Calculated properties

We ran r2SCAN+rVV10 on Sb2Te3 (antimony telluride) (R-3m, #166) (tetradymite structure, shear system (0001)[2-1-10], all other stresses relaxed to zero) and found that its distance between the Sb-Te neighbours that the load stretches most (at 0% shear strain) is 3.172 Å, its distance between the Sb-Te neighbours that the load stretches most (at 1.4% shear strain) is 3.176 Å, its distance between the Sb-Te neighbours that the load stretches most (at 2.4% shear strain) is 3.176 Å, its distance between the Sb-Te neighbours that the load stretches most (at 3% shear strain) is 3.176 Å, its distance between the Sb-Te neighbours that the load stretches most (at 3.5% shear strain) is 3.176 Å and its distance between the Sb-Te neighbours that the load stretches most (at 4.4% shear strain) is 3.176 Å.